formula & symmetry & case & method & result \\
\hline
Ag$_{7}$Al$_{3}$ & P1, triclinic & neutral V$_\text{Al}$ defect (site 3 of 3), 30 atoms/cell & r2SCAN & density of states within about 0.4 eV of the Fermi energy 0.277 states/eV per atom \\
Sc$_{2}$HfZn$_{6}$ & P6/mmm, hexagonal & neutral Sc$_\text{Zn}$ defect, 27 atoms/cell & r2SCAN & density of states within about 0.4 eV of the Fermi energy 0.553 states/eV per atom \\
Pd12CuSb3 & P4/mmm & neutral Sb vacancy (site 1 of 2), 32-atom cell & BEEF-vdW & density of states within about 0.4 eV of the Fermi energy 0.768 states/eV per atom \\
SrAu3Ga & P4/nmm & - & HSE06 & density of states within about 0.4 eV of the Fermi energy 0.277 states/eV per atom \\
La$_{4}$PtSeS$_{2}$ & P2/m, monoclinic & neutral V$_\text{La}$ defect (next to 1 Pt, 3 S and 2 Se), 32 atoms/cell & r2SCAN+D3(BJ)+SOC & density of states within about 0.4 eV of the Fermi energy 0.648 states/eV per atom \\
Pt3GaO8 & R-3m & - & HSE03 & density of states within about 0.4 eV of the Fermi energy 0.520 states/eV per atom \\
ZrCu7Al5 & C2 & neutral Cu-on-Al antisite (next to 4 Al, 6 Cu and 2 Zr), 26-atom cell & EV93 & density of states within about 0.4 eV of the Fermi energy 0.362 states/eV per atom \\
ordered Sr$_{0.75}$Ca$_{0.25}$Ag$_{2}$ & C2, monoclinic & - & PBEsol & density of states within about 0.4 eV of the Fermi energy 0.391 states/eV per atom; alloy formation enthalpy from the Imma parent compounds CaAg$_{2}$ and SrAg$_{2}$ 4.167 meV atom⁻¹ \\